Simulation summary

compound & space group & system & method & remark & result & experimental value \\
\hline
Ba2Au4GaGe3 & P-4m2 & - & PBEsol & - & density of electronic states g(E) within roughly 0.2 eV on either side of the Fermi level 0.479 states/eV per atom & - \\
rhombohedral Cr3Nb3Ge2 & R32 & using the V3Cr3Ge2 cell parameters & PBEsol & - & density of electronic states g(E) within roughly 0.2 eV on either side of the Fermi level 0.438 states/eV per atom & - \\
tetragonal U3Si (triuranium silicide) & I4/mmm & - & PBEsol & - & density of electronic states g(E) within roughly 0.2 eV on either side of the Fermi level 2.083 states/eV per atom; Hill shear modulus 104.0 GPa; Hill Young's modulus EH 257.0 GPa; energy difference ΔE with respect to the Pm-3m phase -32.26 meV atom⁻¹; Poisson's ratio (Voigt–Reuss–Hill average) 0.235; longitudinal wave speed cL in a polycrystal 4.232 km/s & U3Si (I4/mcm): Young's modulus 189.27 GPa (293 K) \\
Rh3Zn2As & P-3m1 & on the lattice of Rh3Zn2Sb & PBEsol+SOC & - & density of electronic states g(E) within roughly 0.2 eV on either side of the Fermi level 0.399 states/eV per atom & - \\
orthorhombic Sn3S & Pmm2 & +3% equibiaxial strain in (001) & PBEsol & doubtful: the k-mesh, or the interpolation on it, may be too coarse & density of electronic states g(E) within roughly 0.2 eV on either side of the Fermi level 0.434 states/eV per atom; average vF 6.948 10⁵ m/s & - \\
tetragonal Al4InN2As3 & I-4m2 & - & optB86b-vdW & - & density of electronic states g(E) within roughly 0.2 eV on either side of the Fermi level 0.128 states/eV per atom & - \\
cubic HgF (mercurous fluoride) & F-43m & - & LDA & - & density of electronic states g(E) within roughly 0.2 eV on either side of the Fermi level 0.388 states/eV per atom; average vF 6.266 10⁵ m/s & - \\
tetragonal LaAgGe2Al & I-4m2 & - & PBEsol & - & density of electronic states g(E) within roughly 0.2 eV on either side of the Fermi level 0.351 states/eV per atom; Hill shear modulus 29.05 GPa; Hill Young's modulus EH 78.24 GPa; elastic stiffness c11 141.7 GPa; elastic stiffness c12 52.16 GPa; elastic stiffness c13 63.55 GPa & - \\